[hybrid DFT (HSE06)] YPdAl5 (space group P4/mmm), Ag substituting for Pd, 1 in 4: density of states within about 0.4 eV of the Fermi level = 0.270 states/eV per atom